DFT results

Formula  System  Functional  Remark  Result
surface reaction HCHO(ads) → CH2(ads) + O(ads) on Cp-covered Ir(111) (1.9 Cp nm⁻²)  in-plane cell area 1.61 nm²  optB88-vdW//rev-vdW-DF2  the same calculation in rev-vdW-DF2 missed its lab check on clean surfaces' barriers; the layer has a lower arrangement that the search missed; any barrier to entering the layer is left out  apparent activation barrier, referenced to the gas-phase reactant -0.02 eV
reaction Ni(CH2CHCH2)(Cp)* → Ni(Cp)* + CH2CHCH2* on Ni/Si-terminated NiSi(111) precovered with 2.6 H per nm²  in-plane cell area 1.16 nm²  r²SCAN+rVV10//rev-vdW-DF2  the same calculation in rev-vdW-DF2 missed its lab check on clean surfaces' barriers; the barrier may be too high, as the path starts above the reactants' lowest state; the layer rearranges into a higher form than its reference, and a lower one may exist  apparent activation barrier, referenced to the gas-phase reactant -0.52 eV; transition-state energy relative to that on the clean surface, both referenced to the gas phase 1.14 eV